Relaxed structures from a DFT study of the reaction Si2H6 → SiH3* + SiH3* (dissociative adsorption) on bare Cu(111)

They can include metastable forms and reference structures, such as a clean host or a free molecule. Learned potentials proposed many of the starting structures, and made any amorphous part.

A slab (Cu64H6Si2), relaxed in r2SCAN+rVV10 with the first 32 atoms held:
72
Lattice="10.07 0 0 -5.035 8.7209 0 0 0 25" pbc="T T F"
Cu 0 1.454 6
Cu 2.518 1.454 6
Cu 5.035 1.454 6
Cu 7.553 1.454 6
Cu -1.259 3.634 6
Cu 1.259 3.634 6
Cu 3.776 3.634 6
Cu 6.294 3.634 6
Cu -2.517 5.814 6
Cu 0 5.814 6
Cu 2.517 5.814 6
Cu 5.035 5.814 6
Cu -3.776 7.994 6
Cu -1.259 7.994 6
Cu 1.259 7.994 6
Cu 3.776 7.994 6
Cu 1.259 0.727 8.056
Cu 3.776 0.727 8.056
Cu 6.294 0.727 8.056
Cu 8.811 0.727 8.056
Cu 0 2.907 8.056
Cu 2.517 2.907 8.056
Cu 5.035 2.907 8.056
Cu 7.552 2.907 8.056
Cu -1.259 5.087 8.056
Cu 1.259 5.087 8.056
Cu 3.776 5.087 8.056
Cu 6.294 5.087 8.056
Cu -2.518 7.267 8.056
Cu 0 7.267 8.056
Cu 2.518 7.267 8.056
Cu 5.035 7.267 8.056
Cu 5.027 0.008 10.089
Cu 7.543 0.009 10.086
Cu -1.265 2.19 10.105
Cu 1.253 2.186 10.094
Cu 3.77 2.193 10.104
Cu 6.285 2.2 10.111
Cu 7.544 4.347 10.132
Cu -0.017 4.365 10.093
Cu 2.524 4.364 10.091
Cu -1.27 6.539 10.087
Cu 3.782 6.535 10.107
Cu 6.278 6.527 10.113
Cu 1.252 6.551 10.076
Cu -2.522 8.717 10.082
Cu 5.029 8.716 10.088
Cu 5.035 4.361 10.176
Cu 0.007 1.428 12.109
Cu 2.493 1.423 12.112
Cu 5.015 1.433 12.126
Cu 7.536 1.447 12.128
Cu 1.244 3.632 12.094
Cu -2.503 5.845 12.117
Cu 0.001 5.852 12.104
Cu 2.471 5.85 12.09
Cu -3.775 8.011 12.122
Cu -1.267 8.001 12.127
Cu 1.245 8.014 12.127
Cu 3.752 8.031 12.116
Cu -1.212 3.63 12.188
Cu 3.7 3.59 12.181
Cu 5.017 5.899 12.216
Cu 6.299 3.628 12.293
H -0.808 3.575 13.827
H 3.374 3.87 13.838
Si 4.915 4.296 14.016
H 4.821 5.861 14.005
Si 7.678 3.6 14.185
H 7.554 2.415 15.076
H -2.412 4.802 15.072
H 5.085 3.98 15.46

A slab (Cu64H6Si2), relaxed in r2SCAN+rVV10 with the first 32 atoms held:
72
Lattice="10.07 0 0 -5.035 8.7209 0 0 0 25" pbc="T T F"
Cu 0 1.454 6
Cu 2.518 1.454 6
Cu 5.035 1.454 6
Cu 7.553 1.454 6
Cu -1.259 3.634 6
Cu 1.259 3.634 6
Cu 3.776 3.634 6
Cu 6.294 3.634 6
Cu -2.517 5.814 6
Cu 0 5.814 6
Cu 2.517 5.814 6
Cu 5.035 5.814 6
Cu -3.776 7.994 6
Cu -1.259 7.994 6
Cu 1.259 7.994 6
Cu 3.776 7.994 6
Cu 1.259 0.727 8.056
Cu 3.776 0.727 8.056
Cu 6.294 0.727 8.056
Cu 8.811 0.727 8.056
Cu 0 2.907 8.056
Cu 2.517 2.907 8.056
Cu 5.035 2.907 8.056
Cu 7.552 2.907 8.056
Cu -1.259 5.087 8.056
Cu 1.259 5.087 8.056
Cu 3.776 5.087 8.056
Cu 6.294 5.087 8.056
Cu -2.518 7.267 8.056
Cu 0 7.267 8.056
Cu 2.518 7.267 8.056
Cu 5.035 7.267 8.056
Cu 5.027 0.008 10.092
Cu 7.545 0.013 10.096
Cu -1.266 2.193 10.108
Cu 1.252 2.189 10.094
Cu 3.767 2.198 10.112
Cu 6.285 2.199 10.113
Cu 5.036 4.347 10.146
Cu 7.54 4.348 10.141
Cu -0.019 4.365 10.097
Cu 2.522 4.367 10.094
Cu -1.27 6.541 10.09
Cu 3.777 6.536 10.096
Cu 6.286 6.53 10.098
Cu 1.252 6.55 10.079
Cu -2.525 8.719 10.089
Cu 5.028 8.718 10.089
Cu 0.007 1.424 12.106
Cu 2.491 1.428 12.114
Cu 5.009 1.438 12.12
Cu 7.534 1.451 12.14
Cu 1.246 3.639 12.096
Cu 5.028 5.84 12.146
Cu -2.513 5.852 12.123
Cu 0.002 5.856 12.107
Cu 2.488 5.859 12.101
Cu -3.787 7.991 12.13
Cu -1.27 8.004 12.131
Cu 1.246 8.016 12.128
Cu 3.765 8.005 12.122
Cu -1.216 3.648 12.196
Cu 3.709 3.632 12.197
Cu 6.281 3.646 12.318
H -0.826 3.541 13.845
H 3.322 3.767 13.849
Si 7.676 3.321 14.178
Si 4.886 4.008 14.171
H 4.88 5.34 14.842
H 7.67 2.011 14.887
H 7.528 4.366 15.234
H 5.049 2.999 15.259

A slab (Cu64H6Si2), relaxed in r2SCAN+rVV10 with the first 32 atoms held:
72
Lattice="10.07 0 0 -5.035 8.7209 0 0 0 25" pbc="T T F"
Cu 0 1.454 6
Cu 2.518 1.454 6
Cu 5.035 1.454 6
Cu 7.552 1.454 6
Cu -1.259 3.634 6
Cu 1.259 3.634 6
Cu 3.776 3.634 6
Cu 6.294 3.634 6
Cu -2.518 5.814 6
Cu 0 5.814 6
Cu 2.518 5.814 6
Cu 5.035 5.814 6
Cu -3.776 7.994 6
Cu -1.259 7.994 6
Cu 1.259 7.994 6
Cu 3.776 7.994 6
Cu 1.259 0.727 8.056
Cu 3.776 0.727 8.056
Cu 6.294 0.727 8.056
Cu 8.811 0.727 8.056
Cu 0 2.907 8.056
Cu 2.518 2.907 8.056
Cu 5.035 2.907 8.056
Cu 7.552 2.907 8.056
Cu -1.259 5.087 8.056
Cu 1.259 5.087 8.056
Cu 3.776 5.087 8.056
Cu 6.294 5.087 8.056
Cu -2.518 7.267 8.056
Cu 0 7.267 8.056
Cu 2.518 7.267 8.056
Cu 5.035 7.267 8.056
Cu 2.51 0 10.098
Cu 5.029 0.005 10.089
Cu 7.542 0.005 10.091
Cu 1.251 2.186 10.098
Cu 3.769 2.184 10.092
Cu 6.286 2.187 10.092
Cu 8.802 2.184 10.092
Cu -2.522 4.375 10.108
Cu -0.007 4.371 10.101
Cu 2.512 4.372 10.104
Cu 5.024 4.377 10.108
Cu -1.275 6.541 10.112
Cu 1.251 6.548 10.095
Cu 3.775 6.544 10.107
Cu 6.287 6.532 10.138
Cu 5.027 8.719 10.1
Cu -0.008 1.459 12.134
Cu 2.504 1.46 12.135
Cu 5.024 1.464 12.13
Cu 7.54 1.466 12.129
Cu -1.242 3.616 12.116
Cu 1.25 3.636 12.136
Cu 3.743 3.615 12.121
Cu 6.279 3.621 12.117
Cu 0.005 5.821 12.136
Cu 2.492 5.823 12.14
Cu -3.783 8.03 12.127
Cu -1.252 8.028 12.121
Cu 1.246 8.009 12.127
Cu 3.745 8.033 12.124
Cu -2.494 5.821 12.216
Cu 4.985 5.832 12.197
H 4.568 5.892 13.741
H -2.154 5.75 13.796
Si 6.25 5.739 14.155
H 7.162 2.796 14.945
H -3.8 6.932 15.048
H 4.787 3.149 15.27
Si 6.133 3.76 15.423
H 6.378 4.052 16.863

A slab (Cu64H6Si2), relaxed in r2SCAN+rVV10 with the first 32 atoms held:
72
Lattice="10.07 0 0 -5.035 8.7209 0 0 0 25" pbc="T T F"
Cu 0 1.454 6
Cu 2.518 1.454 6
Cu 5.035 1.454 6
Cu 7.553 1.454 6
Cu -1.259 3.634 6
Cu 1.259 3.634 6
Cu 3.776 3.634 6
Cu 6.294 3.634 6
Cu -2.517 5.814 6
Cu 0 5.814 6
Cu 2.517 5.814 6
Cu 5.035 5.814 6
Cu -3.776 7.994 6
Cu -1.259 7.994 6
Cu 1.259 7.994 6
Cu 3.776 7.994 6
Cu 1.259 0.727 8.056
Cu 3.776 0.727 8.056
Cu 6.294 0.727 8.056
Cu 8.811 0.727 8.056
Cu 0 2.907 8.056
Cu 2.517 2.907 8.056
Cu 5.035 2.907 8.056
Cu 7.552 2.907 8.056
Cu -1.259 5.087 8.056
Cu 1.259 5.087 8.056
Cu 3.776 5.087 8.056
Cu 6.294 5.087 8.056
Cu -2.518 7.267 8.056
Cu 0 7.267 8.056
Cu 2.518 7.267 8.056
Cu 5.035 7.267 8.056
Cu 2.511 0.012 10.081
Cu 5.043 -0.001 10.098
Cu 10.053 0 10.104
Cu 1.244 2.186 10.096
Cu 3.772 2.181 10.094
Cu 6.299 2.188 10.112
Cu 8.801 2.185 10.087
Cu -0.006 4.36 10.081
Cu 2.513 4.364 10.077
Cu 5.038 4.353 10.107
Cu 7.532 4.366 10.136
Cu -3.765 6.536 10.12
Cu -1.272 6.534 10.114
Cu 1.249 6.561 10.117
Cu 3.767 6.564 10.106
Cu 2.512 8.713 10.129
Cu 0.016 1.471 12.127
Cu 2.505 1.467 12.132
Cu 4.997 1.458 12.117
Cu -1.232 3.628 12.131
Cu 1.258 3.637 12.125
Cu 3.742 3.632 12.12
Cu 0 5.8 12.12
Cu 2.509 5.788 12.102
Cu 5.016 5.816 12.093
Cu -3.762 8.025 12.109
Cu -1.284 8.027 12.103
Cu 7.562 1.467 12.151
Cu 6.229 3.61 12.211
Cu -2.512 5.881 12.228
Cu 1.189 7.982 12.219
Cu 3.833 7.981 12.219
Si 7.549 0.118 14.007
H 6.208 3.756 14.036
Si -2.388 4.277 13.989
H -2.661 5.821 14.038
H 1.316 7.842 14.059
H 3.709 7.838 14.061
H 7.544 0.798 15.329
H -1.84 3.955 15.331

A slab (Cu64H6Si2), relaxed in r2SCAN+rVV10 with the first 32 atoms held:
72
Lattice="10.07 0 0 -5.035 8.7209 0 0 0 25" pbc="T T F"
Cu 0 1.454 6
Cu 2.518 1.454 6
Cu 5.035 1.454 6
Cu 7.553 1.454 6
Cu -1.259 3.634 6
Cu 1.259 3.634 6
Cu 3.776 3.634 6
Cu 6.294 3.634 6
Cu -2.517 5.814 6
Cu 0 5.814 6
Cu 2.517 5.814 6
Cu 5.035 5.814 6
Cu -3.776 7.994 6
Cu -1.259 7.994 6
Cu 1.259 7.994 6
Cu 3.776 7.994 6
Cu 1.259 0.727 8.056
Cu 3.776 0.727 8.056
Cu 6.294 0.727 8.056
Cu 8.811 0.727 8.056
Cu 0 2.907 8.056
Cu 2.517 2.907 8.056
Cu 5.035 2.907 8.056
Cu 7.552 2.907 8.056
Cu -1.259 5.087 8.056
Cu 1.259 5.087 8.056
Cu 3.776 5.087 8.056
Cu 6.294 5.087 8.056
Cu -2.518 7.267 8.056
Cu 0 7.267 8.056
Cu 2.518 7.267 8.056
Cu 5.035 7.267 8.056
Cu -0.011 0.02 10.108
Cu 2.516 0.003 10.089
Cu 5.03 0.006 10.087
Cu 7.538 0.02 10.103
Cu 1.243 2.181 10.111
Cu 3.778 2.192 10.083
Cu 6.297 2.197 10.122
Cu 8.797 2.169 10.129
Cu -2.514 4.367 10.105
Cu -0.014 4.36 10.097
Cu 2.509 4.361 10.1
Cu 5.027 4.371 10.097
Cu -1.278 6.532 10.119
Cu 1.251 6.548 10.076
Cu 3.779 6.531 10.101
Cu 6.283 6.525 10.126
Cu 2.543 1.455 12.119
Cu 5.004 1.452 12.118
Cu -1.245 3.633 12.148
Cu 1.265 3.649 12.138
Cu 3.752 3.623 12.128
Cu 6.268 3.642 12.149
Cu 0.014 5.819 12.118
Cu 2.475 5.817 12.117
Cu -3.761 8.008 12.086
Cu -1.252 8.012 12.123
Cu 1.229 7.983 12.116
Cu 3.75 7.986 12.085
Cu 0.066 1.432 12.216
Cu 7.488 1.424 12.215
Cu -2.467 5.843 12.217
Cu 4.951 5.837 12.212
H -0.049 1.261 14.048
Si -1.236 2.274 14.004
Si 6.251 5.002 14.007
H 7.625 1.291 14.055
H -2.609 5.978 14.069
H 5.064 6.013 14.05
H -1.231 2.94 15.332
H 6.237 4.319 15.327

A slab (Cu64H6Si2), relaxed in r2SCAN+rVV10 with the first 32 atoms held:
72
Lattice="10.07 0 0 -5.035 8.7209 0 0 0 25" pbc="T T F"
Cu 0 1.454 6
Cu 2.518 1.454 6
Cu 5.035 1.454 6
Cu 7.553 1.454 6
Cu -1.259 3.634 6
Cu 1.259 3.634 6
Cu 3.776 3.634 6
Cu 6.294 3.634 6
Cu -2.517 5.814 6
Cu 0 5.814 6
Cu 2.517 5.814 6
Cu 5.035 5.814 6
Cu -3.776 7.994 6
Cu -1.259 7.994 6
Cu 1.259 7.994 6
Cu 3.776 7.994 6
Cu 1.259 0.727 8.056
Cu 3.776 0.727 8.056
Cu 6.294 0.727 8.056
Cu 8.811 0.727 8.056
Cu 0 2.907 8.056
Cu 2.517 2.907 8.056
Cu 5.035 2.907 8.056
Cu 7.552 2.907 8.056
Cu -1.259 5.087 8.056
Cu 1.259 5.087 8.056
Cu 3.776 5.087 8.056
Cu 6.294 5.087 8.056
Cu -2.518 7.267 8.056
Cu 0 7.267 8.056
Cu 2.518 7.267 8.056
Cu 5.035 7.267 8.056
Cu 2.51 0.01 10.088
Cu 5.036 0.003 10.089
Cu 7.56 0.001 10.106
Cu 1.25 2.186 10.089
Cu 3.775 2.182 10.099
Cu 6.291 2.178 10.098
Cu 8.786 2.178 10.109
Cu -2.525 4.379 10.1
Cu -0.022 4.356 10.103
Cu 2.509 4.365 10.084
Cu 5.038 4.354 10.096
Cu -3.769 6.536 10.125
Cu -1.277 6.538 10.126
Cu 1.253 6.561 10.1
Cu 3.767 6.559 10.113
Cu 5.014 8.714 10.113
Cu 0.006 1.475 12.108
Cu 2.506 1.472 12.131
Cu 5.003 1.468 12.138
Cu 1.246 3.64 12.122
Cu 3.763 3.638 12.121
Cu 0.012 5.825 12.111
Cu 2.5 5.795 12.112
Cu 5.02 5.799 12.104
Cu -3.766 8.023 12.112
Cu -1.263 8.027 12.115
Cu 7.513 1.44 12.187
Cu -1.283 3.617 12.154
Cu 6.297 3.621 12.151
Cu 1.237 8.024 12.164
Cu 3.809 7.975 12.242
Cu -2.52 5.862 12.254
H 3.884 7.922 14.039
Si 7.525 4.338 14.109
H -2.52 5.905 14.062
Si 2.497 8.656 14.125
H -1.344 3.996 14.924
H 7.843 1.138 14.952
H 6.339 4.041 14.962
H 1.695 7.753 14.996

A slab (Cu64H6Si2), relaxed in r2SCAN+rVV10 with the first 32 atoms held:
72
Lattice="10.07 0 0 -5.035 8.7209 0 0 0 25" pbc="T T F"
Cu 0 1.454 6
Cu 2.518 1.454 6
Cu 5.035 1.454 6
Cu 7.552 1.454 6
Cu -1.259 3.634 6
Cu 1.259 3.634 6
Cu 3.776 3.634 6
Cu 6.294 3.634 6
Cu -2.518 5.814 6
Cu 0 5.814 6
Cu 2.518 5.814 6
Cu 5.035 5.814 6
Cu -3.776 7.994 6
Cu -1.259 7.994 6
Cu 1.259 7.994 6
Cu 3.776 7.994 6
Cu 1.259 0.727 8.056
Cu 3.776 0.727 8.056
Cu 6.294 0.727 8.056
Cu 8.811 0.727 8.056
Cu 0 2.907 8.056
Cu 2.518 2.907 8.056
Cu 5.035 2.907 8.056
Cu 7.552 2.907 8.056
Cu -1.259 5.087 8.056
Cu 1.259 5.087 8.056
Cu 3.776 5.087 8.056
Cu 6.294 5.087 8.056
Cu -2.518 7.267 8.056
Cu 0 7.267 8.056
Cu 2.518 7.267 8.056
Cu 5.035 7.267 8.056
Cu -0.009 0.014 10.109
Cu 2.513 0.002 10.091
Cu 5.028 0.006 10.095
Cu 7.546 0.015 10.104
Cu 1.242 2.18 10.109
Cu 3.773 2.197 10.104
Cu 6.296 2.192 10.126
Cu 8.804 2.185 10.087
Cu -0.017 4.359 10.104
Cu 2.521 4.36 10.107
Cu 5.029 4.364 10.086
Cu 7.543 4.352 10.126
Cu -1.267 6.543 10.095
Cu 1.254 6.543 10.088
Cu 3.778 6.537 10.107
Cu 6.277 6.535 10.104
Cu 5.022 1.441 12.124
Cu 2.51 1.453 12.115
Cu 1.259 3.646 12.118
Cu -2.513 5.831 12.124
Cu -0.009 5.822 12.123
Cu 2.492 5.829 12.125
Cu -3.78 8 12.115
Cu -1.268 7.999 12.132
Cu 1.247 7.997 12.123
Cu 3.766 7.987 12.118
Cu -0.014 1.461 12.183
Cu 7.554 1.46 12.184
Cu -1.264 3.629 12.185
Cu 3.77 3.64 12.187
Cu 6.259 3.653 12.189
Cu 5.027 5.815 12.187
Si -1.245 2.172 14.198
Si 5.007 4.377 14.206
H 3.785 3.702 14.747
H -0.054 1.486 14.786
H 7.622 1.485 14.763
H -1.252 3.56 14.76
H 6.173 3.701 14.849
H 4.981 5.77 14.753
